DFT results

[PET-OMat-S (machine-learned potential)] niobium boride NbB4 in Immm (remark: without LO-TO splitting): highest-frequency Γ mode without LO–TO splitting = 779 cm^-1
[HSE] Rb2MgCdF6 in Fm-3m, +2% biaxial strain in the (001) plane, other dimensions held: average nearest-neighbor distance ⟨dNN⟩ = 2.256 angstrom, shortest Rb–neighbor distance in the first coordination shell = 3.042 angstrom, first-shell Rb bond distance (max.) = 3.071 angstrom
[QSGW] Hf2Ni2GaBi intermetallic in P-4m2: theoretical minimum direct band gap = 0.413 eV
[PBEsol+U] K2WF6 in P-62m: average DOS within approximately ±0.2 eV of the Fermi level = 1.020 states/eV per atom
[PET-OMAD-S (machine-learned potential)] Ga7P2Bi4Sb in R3m: lowest zone-center optical phonon frequency (negative if imaginary) = 19.48 cm^-1
[PET-OMat-S (machine-learned potential)] Y5CuIn4 intermetallic in P4/mmm: elastic stiffness constant C44 = 41.38 GPa, ν (Hill average) = 0.284, vL (polycrystal) = 3.924 km s⁻¹, transverse acoustic velocity vT in polycrystalline form = 2.155 km s⁻¹, Debye temperature ΘD from the average sound velocity = 242.9 K
[r²SCAN] Fe6Co2PdNi in P4mm: net spin moment = 2.23 μ_B/atom
[PBEsol+DMFT] ZrAlNi6 intermetallic in P4/mmm, on the lattice of ZrCoNi6: largest persistent d-electron local moment in the paramagnet = 0.093 μB, largest instantaneous d-shell magnetic moment = 1.001 μB, mass enhancement m*/m = 1.465
[GGA-PBEsol] CdSnSTe in P4/mmm: formation enthalpy = -0.28 eV atom⁻¹
[MEAM (force field)] V5Co intermetallic in Cmmm, -0.75% biaxial strain in the (001) plane: average volume per atom = 13.0 Å³ per atom
[PET-MAD-S 1.6 (machine-learned potential)] tantalum molybdenum carbide Ta3MoC4 in I4/mmm: formation enthalpy = -0.53 eV atom⁻¹
[HSE] CsCaSbCl6 in P312, +1% biaxial strain in the (0001) plane: average volume per atom = 37.5 Å³ per atom
[HISS] titanium niobium carbide TiNbC in P-3m1, P-3m1 order with 25% unlike pairs: theoretical E_gap = 0.00 eV
[r²SCAN] Mn2Ga5 intermetallic in P4/mbm, +3.6% biaxial strain in the (110) plane, other dimensions held: theoretical E_gap = 0.00 eV
[GGA-PBEsol] Fr5BrClI3 in P1, P1 order with 40% unlike pairs: average volume per atom = 53.4 Å³ per atom
[HSE] SrNiGa6 intermetallic in P4/mmm: formation enthalpy = -0.41 eV atom⁻¹
[WC] Ba2MgCd4Al3 intermetallic in P-4m2: theoretical E_gap = 0.00 eV
[r²SCAN] AgScS2 in P3m1: harmonic average of the effective mass of holes over crystal directions = 0.481 mₑ, isotropic shear modulus μ (Hill approximation) = 20.66 GPa, Hill Young's modulus EH = 56.71 GPa, elastic stiffness constant C11 = 114.3 GPa, elastic stiffness constant C12 = 47.35 GPa
[r²SCAN+rVV10] C15 ZrFe2 in Fd-3m: average DOS within approximately ±0.2 eV of the Fermi level = 0.535 states/eV per atom, spin polarisation of the electronic states near the Fermi level = 0.56 %, maximum local spin moment = 2.250 μB [experiment: ordered moment 1.56 μB (MgCu2 type, for Fe)]
[HISS] Ca6In2O in Fm-3m: average volume per atom = 27.9 Å³ per atom
[rev-vdW-DF2] W3Se2Te4 in P3m1, -0.8% uniaxial strain along [1-100]: average volume per atom = 24.4 Å³ per atom
[HSE] TaAs in I41md: theoretical E_gap = 0.00 eV
[GGA-PBEsol] Au2CdGeS4 in Pmn21: threshold energy for strong absorption (10 per micrometer) = 2.127 eV, reflectivity at 589 nm = 33.23 %, index of refraction at 589 nm = 3.668, index of refraction at 193 nm = 1.891, k (193 nm) = 1.904
[r²SCAN+D3(BJ)] C9H5N in P-1, +3% biaxial strain in the (010) plane, other dimensions held: harmonic average of the effective mass of holes over crystal directions = 3.452 mₑ, E(ε) − E(0) = 2.695 meV per atom, mean in-plane stress σ∥ (positive = tensile) = 1.105 GPa